Simulation summary

BLYP gives Sr4Cu4ScAl3N4 (I4mm) (remark: doubtful: it includes the strain energy of another functional's geometry) an energy of mixing from SrCuAlN and SrCuScN in the P4/nmm structure of 2.456 meV/atom.